Computed values

Task: estimate the r2SCAN with HSE06 band edges + a polaron self-interaction correction result for Na_{Hf} in ferroelectric orthorhombic hafnium oxide (under the most favourable growth conditions for the dopant, Δμ_Na = -2.32 eV and Δμ_Hf = -9.15 eV relative to the elemental phases) (remark: not checked against measurements).
Answer: energy of formation for net charge -2 with the electron chemical potential at the VBM 7.40 eV

Task: estimate the DFT-PBEsol result for the band of the O-H stretch of OH bonded to Hf and Si (one mode per cell) at the reacting site after the step O-HfCl3* + NH3 → O-HfCl2(NH2)* + HCl (earlier: HfCl4 binds at O-H and loses Cl as HCl) on α-cristobalite SiO2(101) with 4.9 single silanols per nm² (1.6 nm² cell) (remark: not checked against measurements; the product may have lower forms).
Answer: absolute IR intensity A per cell (E-field perpendicular to the surface) 13 km/mol